DFT results

| crystal | space group | method | result |
|---|---|---|---|
| CaPt2B | P6222 | r2SCAN meta-GGA | bulk modulus 145 GPa |
| Ba4RhAgZn2 | P-6m2 | r2SCAN+rVV10 | mean Bader charge (Ba) 0.79 e; mean Bader charge (Rh) -1.35 e; mean Bader charge (Ag) -0.98 e; mean Bader charge (Zn) -0.41 e |
| Mg2GaAl2 | Cmmm | r2SCAN meta-GGA | interband ε2 (3 eV) 8.7; interband ε2 (5 eV) 1.6 |
| HfVMn | Imma | r2SCAN meta-GGA | volume 16.0 Å³ per atom |
| MgNi2Ir | Cmmm | r2SCAN meta-GGA | theoretical band gap 0.00 eV |
| Ti4Fe5Zn | P4/mmm | r2SCAN meta-GGA | wavelength (dip in reflectance) 630 nm; reflectance (dip in reflectance) 47 % |
| Mg2Ru5AlP2 | P4/mbm | r2SCAN meta-GGA | unscreened plasma energy of free electrons 3.67 eV; least unscreened plasma energy over polarisations 2.94 eV; lowest plasmon 21.38 eV; sunlight absorbed by an opaque piece 48 %; daylight through a 10 nm film 33 %; width of hyperbolic range 0.00 eV |
| Tl5PuSe4 | C2/m | r2SCAN+rVV10 shifted to the HSE06 gap | refractive index at 589 nm (at 5° from a) 3.61; refractive index at 589 nm (nearly perpendicular to the ab plane) 3.81; refractive index at 589 nm (at 5° from b) 4.00 |
| CoMnO3 | R-3 | r2SCAN+U | mean electron effective mass 2.70 electron masses |
| BiCu2RuO6 | C2/c | r2SCAN+U | formation energy -0.97 eV per atom |
| Sr3Sc2TeO9 | P-3m1 | r2SCAN meta-GGA | distance to the next valence band 0.05 eV |
| Ti2ZnSb3 | P-4m2 | r2SCAN meta-GGA | nearest neighbours (Zn–Sb) 2.71 Å; nearest neighbours (Ti–Sb) 2.86 Å |
| Ce2Np2S7 | Imm2 | r2SCAN meta-GGA | states at the Fermi level per eV per atom of its element (Ce 5d) 0.062; states at the Fermi level per eV per atom of its element (Ce 4f) 2.47; states at the Fermi level per eV per atom of its element (Np 6d) 0.093; states at the Fermi level per eV per atom of its element (Np 5f) 1.22; states at the Fermi level per eV per atom of its element (S 3p) 0.095 |
| Mg5Ag | P-62m | r2SCAN meta-GGA | states at the Fermi level 0.26 per eV per atom |
| BaAu3Sn | I4mm | r2SCAN meta-GGA | resistivity times mean free path along worst axis 25.1 ×10⁻¹⁶ Ω m² |
| TaV(PO4)3 | R3c | r2SCAN+U | effective density of valence states at 300 K 1.2e+20 per cm³; distance to the next valence band of its spin 0.10 eV; distance to the valence top of the other spin 1.12 eV |